We ran SevenNet-l3i5 (machine-learned potential) on Sn5Se7 (C2/m) (remark: without LO-TO splitting) and found that its highest phonon wavenumber at q = 0 (without LO–TO splitting) is 174 cm⁻¹.